## orthorhombic intermetallic SrCa (space group Pmmm), 3/3 superlattice
revPBE+D3(BJ) results
density of states within about 0.4 eV of the Fermi level: 1.174 states/eV per atom

## orthorhombic Ge1 Pd2 Si1 (space group Pmc2<sub>1</sub>), 1/1 superlattice
GGA-PBE results
density of states within about 0.4 eV of the Fermi level: 0.279 states/eV per atom

## trigonal Al2 In2 N1 P1 Sb2 (space group P3m1), 1/1 superlattice
r²SCAN results
density of states within about 0.4 eV of the Fermi level: 0.126 states/eV per atom

## HfTiZr2N4 (space group Pmm2), 2 + 2 superlattice
GGA-PBEsol results
density of states within about 0.4 eV of the Fermi level: 0.281 states/eV per atom

## Ru4Zn2SnGe (space group P4/mmm), 3 + 3 superlattice
GGA-PBEsol results
density of states within about 0.4 eV of the Fermi level: 0.940 states/eV per atom

## orthorhombic nickel palladium germanide NiPdGe<sub>2</sub> (space group Pmn2<sub>1</sub>), 2/2 superlattice
GGA-PBEsol results
density of states within about 0.4 eV of the Fermi level: 0.320 states/eV per atom

## cubic platinum (space group Fm-3m)
LDA results
remark: doubtful
density of states within about 0.4 eV of the Fermi level: 1.456 states/eV per atom

## orthorhombic hafnium zirconium titanium germanide HfZrTi<sub>2</sub>Ge<sub>4</sub> (space group Pmm2), 1/1 superlattice
rev-vdW-DF2 results
density of states within about 0.4 eV of the Fermi level: 0.525 states/eV per atom